First-principles data

Ti2VSi3 (Amm2, orthorhombic) (ε_biax = +0.8% in the (100) plane) was studied in r2SCAN meta-GGA, where its frequency of the lowest Γ-point optical mode (negative values denote imaginary frequencies) equals 154.8 cm^-1.
Within r2SCAN meta-GGA, SrCu2SiSSe3 (P1) is found to have a frequency of the lowest Γ-point optical mode (negative values denote imaginary frequencies) of 41.66 cm^-1, an average high-frequency dielectric constant of 6.514 and an orientationally averaged refractive index in the long-wavelength limit of 2.552.
Li4OBr2 (I4/mmm, tetragonal) (uniaxial strain ε = +0.75% along [110]) was studied in PET-MAD-S 1.6 (machine-learned potential), where its frequency of the lowest Γ-point optical mode (negative values denote imaginary frequencies) equals 86.80 cm^-1.
NiAg5 (Cmmm, orthorhombic) was studied in r2SCAN meta-GGA, where its frequency of the lowest Γ-point optical mode (negative values denote imaginary frequencies) equals 93.36 cm^-1.
Within PET-OMat-S (machine-learned potential), vanadium diantimonide (I4/mcm, tetragonal) is found to have a frequency of the lowest Γ-point optical mode (negative values denote imaginary frequencies) of 95.73 cm^-1.
ZnRh2In (Fm-3m, cubic) was studied in CHGNet 0.3.0 (machine-learned potential), where its frequency of the lowest Γ-point optical mode (negative values denote imaginary frequencies) equals 94.48 cm^-1.
In2GaAlSb3As (P1, triclinic) (ε_biax = -2% in the (001) plane) was studied in r2SCAN meta-GGA, where its frequency of the lowest Γ-point optical mode (negative values denote imaginary frequencies) equals 50.17 cm^-1.
Within HSE06 hybrid DFT, RbSrSbCl6 (P312, trigonal) (in the RbCaSbCl6 lattice) is found to have a frequency of the lowest Γ-point optical mode (negative values denote imaginary frequencies) of 17.64 cm^-1.
Within HSE06 hybrid DFT, WCo3Al2 (P4/mmm, tetragonal) is found to have a frequency of the lowest Γ-point optical mode (negative values denote imaginary frequencies) of 122.1 cm^-1.
LuTiNO2 (I212121, orthorhombic) was studied in r2SCAN+D3(BJ), where its frequency of the lowest Γ-point optical mode (negative values denote imaginary frequencies) equals -35.56 cm^-1, its average high-frequency dielectric constant equals 7.132 and its orientationally averaged refractive index in the long-wavelength limit equals 2.671.
ScCuMnGe2 (I-4m2, tetragonal) (in the YCuMnGe2 lattice) was studied in PET-OMat-S (machine-learned potential), where its frequency of the lowest Γ-point optical mode (negative values denote imaginary frequencies) equals 72.42 cm^-1.
Within r2SCAN meta-GGA, Al5PAsSb3 (Imm2, orthorhombic) (at 2 gigapascals) is found to have a frequency of the lowest Γ-point optical mode (negative values denote imaginary frequencies) of 56.77 cm^-1.